Calculated properties

According to HSE06 ΔSCF on r2SCAN+rVV10 geometries, a surface Hf atom (bonded to 6 O, and to Ru of the adsorbate; 1.9 Å below the adsorbate-free surface's top heavy atom) beside the adsorbed product of the step O-H* + RuCp2 → O-Ru(C5H5)* + CpH on hydroxyl-covered monoclinic HfO2(-111) with OH densities of 2.3 nm⁻² (terminal) and 2.3 nm⁻² (bridging) (adsorption density 0.76 nm⁻²) (remark: its lab check passed, but had no case like this; the product may have lower forms; less sure for a transition metal in a compound) has a XPS chemical shift of Hf 4f7/2 from the substrate component of -0.29 eV.